With r2SCAN with spin–orbit coupling, we obtain for hexagonal WCo<sub>7</sub> in P-6m2, hexagonal a μ<sub>orb</sub> of W (spins ∥ c) of 0.025 Bohr magnetons and an orbital contribution to the W magnetic moment with spins oriented along the a axis of 0.040 Bohr magnetons. With r2SCAN with spin–orbit coupling, we obtain for tetragonal FePd<sub>3</sub> in I4/mmm, tetragonal an orbital contribution to the Fe magnetic moment with spins oriented along the a axis of 0.068 Bohr magnetons. With r2SCAN with spin–orbit coupling, we obtain for MgZnMn4S8 in I-4m2 a μ<sub>orb</sub> of Mn (spins ∥ c) of 0.007 Bohr magnetons and an orbital contribution to the Mn magnetic moment with spins oriented along the a axis of 0.000 Bohr magnetons. With r2SCAN with spin–orbit coupling, we obtain for MoMnNi14 in P4/mmm a μ<sub>orb</sub> of Mn (spins ∥ c) of 0.014 Bohr magnetons and an orbital contribution to the Mn magnetic moment with spins oriented along the a axis of 0.016 Bohr magnetons. With r2SCAN with spin–orbit coupling, we obtain for tetragonal MoFeRhPt in I-4m2, tetragonal an orbital contribution to the Rh magnetic moment with spins oriented along the a axis of 0.007 Bohr magnetons. With r2SCAN with spin–orbit coupling, we obtain for tetragonal LaFe<sub>2</sub>Al<sub>2</sub>B in P4/mmm, tetragonal a μ<sub>orb</sub> of Fe (spins ∥ c) of 0.041 Bohr magnetons. Calculations on tetragonal V<sub>4</sub>WFe<sub>5</sub> in P4/mmm, tetragonal with r2SCAN with spin–orbit coupling yield a μ<sub>orb</sub> of W (spins ∥ c) of 0.070 Bohr magnetons and an orbital contribution to the W magnetic moment with spins oriented along the a axis of 0.076 Bohr magnetons. With r2SCAN with spin–orbit coupling, we obtain for monoclinic GaRuO<sub>4</sub> in P2<sub>1</sub>/c, monoclinic a Ru orbital magnetic moment (spin quantization axis along b) of -0.011 Bohr magnetons and a m<sub>orb</sub>(Ru) for M ∥ [−0.85 0 1] of -0.010 Bohr magnetons. Calculations on rhombohedral Na<sub>2</sub>FeTeO<sub>6</sub> in R3, rhombohedral with r2SCAN with spin–orbit coupling yield a m<sub>orb</sub>(Fe) for M ∥ [−0.01 1 −0.26] of 0.002 Bohr magnetons and a m<sub>orb</sub>(Fe) for M ∥ [0.47 1 0.32] of 0.015 Bohr magnetons. Calculations on tetragonal TiMnRh<sub>2</sub> in P4/mmm, tetragonal with r2SCAN with spin–orbit coupling yield a μ<sub>orb</sub> of Mn (spins ∥ c) of 0.016 Bohr magnetons, a μ<sub>orb</sub> of Rh (spins ∥ c) of 0.024 Bohr magnetons, an orbital contribution to the Ti magnetic moment with spins oriented along the a axis of -0.011 Bohr magnetons, an orbital contribution to the Mn magnetic moment with spins oriented along the a axis of 0.015 Bohr magnetons and an orbital contribution to the Rh magnetic moment with spins oriented along the a axis of 0.028 Bohr magnetons. Calculations on hexagonal Mn<sub>3</sub>Ni<sub>3</sub>As<sub>2</sub>P in P-62m, hexagonal with r2SCAN with spin–orbit coupling yield a μ<sub>orb</sub> of Mn (spins ∥ c) of 0.009 Bohr magnetons, a μ<sub>orb</sub> of Ni (spins ∥ c) of 0.017 Bohr magnetons and an orbital contribution to the Mn magnetic moment with spins oriented along the a axis of 0.011 Bohr magnetons. Calculations on InMnY₃S₇ in P6₃, #173 with r2SCAN with spin–orbit coupling yield a μ<sub>orb</sub> of Mn (spins ∥ c) of 0.006 Bohr magnetons and an orbital contribution to the Mn magnetic moment with spins oriented along the a axis of 0.006 Bohr magnetons. Calculations on Mn2Pt5Zn in Pbam with r2SCAN with spin–orbit coupling yield an orbital contribution to the Mn magnetic moment with spins oriented along the a axis of 0.026 Bohr magnetons and a Mn orbital magnetic moment (spin quantization axis along b) of 0.025 Bohr magnetons. With r2SCAN with spin–orbit coupling, we obtain for monoclinic Ta<sub>2</sub>Co<sub>3</sub>Ni<sub>2</sub> in C2/m, monoclinic a Ta orbital magnetic moment (spin quantization axis along b) of 0.000 Bohr magnetons, an orbital moment μ<sub>L</sub> of Ta with magnetisation parallel to [102] of 0.005 Bohr magnetons and an orbital moment μ<sub>L</sub> of Ni with magnetisation parallel to [102] of -0.006 Bohr magnetons. Calculations on hexagonal MgFe<sub>3</sub>Ru<sub>3</sub>P<sub>4</sub> in P-6m2, hexagonal with r2SCAN with spin–orbit coupling yield a μ<sub>orb</sub> of Ru (spins ∥ c) of 0.008 Bohr magnetons, an orbital moment μ<sub>L</sub> of Fe with magnetisation parallel to [120] of 0.043 Bohr magnetons and an orbital moment μ<sub>L</sub> of Ru with magnetisation parallel to [120] of 0.021 Bohr magnetons. Calculations on monoclinic vanadium ditelluride (VTe<sub>2</sub>) in C2/m, monoclinic with r2SCAN with spin–orbit coupling yield a Te orbital magnetic moment (spin quantization axis along b) of 0.011 Bohr magnetons, an orbital contribution to the V magnetic moment with spins oriented along the a axis of -0.006 Bohr magnetons and an orbital contribution to the Te magnetic moment with spins oriented along the a axis of 0.011 Bohr magnetons.